Relaxed structures from a DFT study of SiHCl3 adsorbed on fluorinated anatase TiO2(101), with 5.2 terminal F and 5.2 bridging F per nm²

They can include metastable forms and reference structures, such as a clean host or a free molecule. Learned potentials proposed many of the starting structures, and made any amorphous part.

A slab (Cl3F24HO84SiTi48), relaxed in r2SCAN+rVV10 with the first 42 atoms held:
161
Lattice="11.3252 0 0 0 10.2475 0 0 0 36" pbc="T T F"
F 3.767 3.546 5.002
F 7.538 3.544 5.002
F 11.314 3.545 5
F 1.879 8.669 5.002
F 5.65 8.667 5.001
F 9.429 8.669 5.001
F 3.764 1.224 6.089
F 7.542 1.224 6.09
F 11.317 1.224 6.089
F 1.877 6.347 6.089
F 5.652 6.347 6.089
F 9.429 6.348 6.089
Ti 3.766 3.128 6.697
Ti 7.542 3.128 6.697
Ti 11.317 3.127 6.695
Ti 1.878 8.25 6.697
Ti 5.652 8.25 6.696
Ti 9.428 8.251 6.696
O 1.878 3.411 6.979
O 5.653 3.412 6.982
O 9.428 3.411 6.98
O 3.765 8.535 6.982
O 7.541 8.535 6.98
O 11.316 8.536 6.98
O 3.765 4.921 7.495
O 7.541 4.921 7.494
O 11.316 4.92 7.494
O 1.878 10.044 7.495
O 5.653 10.044 7.493
O 9.428 10.045 7.494
Ti 3.766 0.142 7.724
Ti 7.541 0.141 7.724
Ti 11.317 0.142 7.724
Ti 1.879 5.265 7.725
Ti 5.654 5.265 7.725
Ti 9.43 5.266 7.725
O 3.767 1.957 8.402
O 7.542 1.957 8.403
O 11.316 1.958 8.403
O 1.879 7.081 8.402
O 5.655 7.081 8.403
O 9.43 7.081 8.403
O 1.878 4.925 9.567
O 5.653 4.925 9.567
O 9.429 4.925 9.567
O 3.766 10.049 9.567
O 7.54 10.048 9.567
O 11.316 10.049 9.567
Ti 3.766 1.675 10.265
Ti 7.541 1.676 10.264
Ti 11.316 1.676 10.264
Ti 1.879 6.8 10.265
Ti 5.654 6.8 10.265
Ti 9.429 6.8 10.265
O 1.879 2.019 10.468
O 5.654 2.018 10.469
O 9.429 2.018 10.469
O 3.766 7.143 10.468
O 7.542 7.143 10.469
O 11.317 7.143 10.468
O 3.766 3.509 11.024
O 7.541 3.509 11.023
O 11.316 3.509 11.024
O 1.879 8.633 11.024
O 5.654 8.633 11.025
O 9.429 8.633 11.025
Ti 1.879 3.854 11.222
Ti 5.654 3.854 11.221
Ti 9.429 3.854 11.221
Ti 3.766 8.979 11.222
Ti 7.541 8.979 11.222
Ti 11.316 8.979 11.222
O 3.766 0.588 11.907
O 7.542 0.589 11.907
O 11.317 0.588 11.907
O 1.879 5.712 11.907
O 5.653 5.712 11.906
O 9.43 5.712 11.906
O 1.879 3.555 13.095
O 5.654 3.554 13.093
O 9.428 3.554 13.093
O 3.765 8.678 13.095
O 7.542 8.679 13.094
O 11.317 8.678 13.095
Ti 3.766 0.285 13.775
Ti 7.542 0.286 13.774
Ti 11.317 0.285 13.775
Ti 1.879 5.41 13.775
Ti 5.653 5.41 13.774
Ti 9.43 5.41 13.774
O 1.879 0.633 13.979
O 5.654 0.634 13.976
O 9.429 0.633 13.977
O 3.766 5.758 13.976
O 7.542 5.756 13.977
O 11.317 5.758 13.976
O 3.766 2.121 14.537
O 7.542 2.122 14.537
O 11.317 2.121 14.537
O 1.879 7.245 14.54
O 5.653 7.245 14.535
O 9.43 7.245 14.536
Ti 1.879 2.459 14.749
Ti 5.654 2.459 14.747
Ti 9.429 2.459 14.747
Ti 3.766 7.582 14.75
Ti 7.541 7.581 14.748
Ti 11.316 7.582 14.75
O 1.879 4.347 15.431
O 5.649 4.346 15.427
O 9.434 4.346 15.427
O 3.769 9.469 15.431
O 7.541 9.471 15.431
O 11.315 9.469 15.431
O 1.878 2.191 16.609
O 5.655 2.19 16.608
O 9.429 2.19 16.608
O 3.768 7.313 16.611
O 7.541 7.311 16.604
O 11.316 7.313 16.611
Ti 1.88 4.034 17.262
Ti 5.655 4.034 17.259
Ti 9.43 4.034 17.259
Ti 3.768 9.157 17.263
Ti 7.542 9.151 17.259
Ti 11.317 9.157 17.263
O 3.767 4.366 17.514
O 7.542 4.367 17.497
O 11.317 4.366 17.514
O 1.879 9.487 17.512
O 5.656 9.485 17.519
O 9.428 9.486 17.517
O 3.767 0.755 18.025
O 7.542 0.751 18.035
O 11.318 0.754 18.027
O 1.879 5.878 18.036
O 5.655 5.878 18.032
O 9.429 5.878 18.033
Ti 1.879 1.033 18.325
Ti 5.655 1.035 18.324
Ti 9.428 1.035 18.324
Ti 3.768 6.159 18.328
Ti 7.542 6.15 18.334
Ti 11.316 6.159 18.329
F 1.881 2.937 18.908
F 5.66 2.941 18.905
F 9.425 2.942 18.904
F 7.545 8.047 18.903
F 3.761 8.062 18.91
F 11.322 8.062 18.91
F 1.88 0.608 20.018
F 5.64 0.625 20.02
F 9.441 0.628 20.02
F 3.771 5.741 20.024
F 7.54 5.67 20.011
F 11.314 5.739 20.025
Cl 5.874 7.958 21.686
Cl 9.215 7.975 21.674
Si 7.545 8.593 22.655
Cl 7.532 0.37 22.768
H 7.552 8.026 24.007

A slab (Cl3F24HO84SiTi48), relaxed in r2SCAN+rVV10 with the first 42 atoms held:
161
Lattice="11.3252 0 0 0 10.2475 0 0 0 36" pbc="T T F"
F 3.767 3.546 5.002
F 7.538 3.544 5.002
F 11.314 3.545 5
F 1.879 8.669 5.002
F 5.65 8.667 5.001
F 9.429 8.669 5.001
F 3.764 1.224 6.089
F 7.542 1.224 6.09
F 11.317 1.224 6.089
F 1.877 6.347 6.089
F 5.652 6.347 6.089
F 9.429 6.348 6.089
Ti 3.766 3.128 6.697
Ti 7.542 3.128 6.697
Ti 11.317 3.127 6.695
Ti 1.878 8.25 6.697
Ti 5.652 8.25 6.696
Ti 9.428 8.251 6.696
O 1.878 3.411 6.979
O 5.653 3.412 6.982
O 9.428 3.411 6.98
O 3.765 8.535 6.982
O 7.541 8.535 6.98
O 11.316 8.536 6.98
O 3.765 4.921 7.495
O 7.541 4.921 7.494
O 11.316 4.92 7.494
O 1.878 10.044 7.495
O 5.653 10.044 7.493
O 9.428 10.045 7.494
Ti 3.766 0.142 7.724
Ti 7.541 0.141 7.724
Ti 11.317 0.142 7.724
Ti 1.879 5.265 7.725
Ti 5.654 5.265 7.725
Ti 9.43 5.266 7.725
O 3.767 1.957 8.402
O 7.542 1.957 8.403
O 11.316 1.958 8.403
O 1.879 7.081 8.402
O 5.655 7.081 8.403
O 9.43 7.081 8.403
O 1.878 4.924 9.568
O 5.653 4.925 9.568
O 9.429 4.924 9.568
O 3.766 10.049 9.567
O 7.54 10.048 9.567
O 11.316 10.049 9.567
Ti 3.766 1.676 10.264
Ti 7.541 1.676 10.264
Ti 11.316 1.676 10.264
Ti 1.878 6.799 10.265
Ti 5.654 6.799 10.265
Ti 9.429 6.799 10.265
O 1.878 2.019 10.468
O 5.653 2.019 10.468
O 9.429 2.019 10.469
O 3.766 7.142 10.468
O 7.541 7.142 10.468
O 11.316 7.142 10.469
O 3.766 3.508 11.025
O 7.541 3.508 11.025
O 11.316 3.508 11.025
O 1.878 8.632 11.024
O 5.654 8.632 11.024
O 9.429 8.632 11.024
Ti 1.878 3.854 11.223
Ti 5.654 3.854 11.222
Ti 9.429 3.854 11.223
Ti 3.766 8.978 11.22
Ti 7.541 8.977 11.22
Ti 11.316 8.978 11.221
O 3.765 0.588 11.906
O 7.541 0.588 11.906
O 11.316 0.588 11.907
O 1.878 5.712 11.907
O 5.654 5.712 11.907
O 9.429 5.712 11.908
O 1.877 3.554 13.096
O 5.653 3.555 13.094
O 9.43 3.554 13.096
O 3.766 8.677 13.093
O 7.541 8.677 13.093
O 11.316 8.678 13.095
Ti 3.765 0.286 13.773
Ti 7.542 0.286 13.773
Ti 11.316 0.285 13.774
Ti 1.878 5.408 13.775
Ti 5.654 5.409 13.775
Ti 9.429 5.408 13.775
O 1.878 0.634 13.976
O 5.653 0.632 13.976
O 9.429 0.634 13.976
O 3.766 5.757 13.977
O 7.541 5.757 13.977
O 11.316 5.755 13.979
O 3.765 2.12 14.536
O 7.541 2.12 14.536
O 11.316 2.12 14.542
O 1.878 7.244 14.537
O 5.653 7.245 14.538
O 9.429 7.244 14.537
Ti 5.653 2.456 14.746
Ti 3.765 7.582 14.747
Ti 7.541 7.582 14.747
Ti 11.316 7.582 14.749
Ti 1.878 2.458 14.751
Ti 9.428 2.458 14.751
O 1.881 4.345 15.432
O 5.654 4.345 15.431
O 9.426 4.345 15.432
O 3.761 9.469 15.427
O 7.546 9.469 15.427
O 11.316 9.469 15.43
O 1.881 2.189 16.612
O 5.653 2.185 16.603
O 9.425 2.189 16.612
O 3.765 7.313 16.609
O 7.542 7.313 16.609
O 11.316 7.313 16.61
Ti 1.879 4.031 17.263
Ti 5.654 4.029 17.261
Ti 9.428 4.031 17.263
Ti 3.765 9.157 17.258
Ti 7.543 9.157 17.258
Ti 11.317 9.157 17.262
O 3.767 4.36 17.52
O 7.54 4.36 17.52
O 11.316 4.364 17.512
O 1.878 9.489 17.513
O 5.653 9.492 17.494
O 9.429 9.489 17.513
O 3.766 0.753 18.033
O 7.541 0.753 18.035
O 11.316 0.753 18.033
O 1.879 5.877 18.031
O 5.653 5.875 18.03
O 9.428 5.877 18.031
Ti 1.879 1.033 18.333
Ti 5.654 1.029 18.322
Ti 9.428 1.032 18.333
Ti 3.766 6.158 18.326
Ti 7.539 6.158 18.327
Ti 11.315 6.156 18.326
F 1.87 2.936 18.912
F 5.653 2.922 18.898
F 9.438 2.935 18.912
F 3.773 8.066 18.904
F 7.533 8.066 18.905
F 11.316 8.061 18.908
F 1.876 0.603 20.024
F 5.652 0.557 20.01
F 9.432 0.601 20.024
F 11.316 5.734 20.019
F 3.764 5.753 20.023
F 7.543 5.753 20.023
Cl 3.994 2.838 21.699
Cl 7.332 2.832 21.679
Si 5.668 2.244 22.692
H 5.666 0.788 22.835
Cl 5.683 3.11 24.527
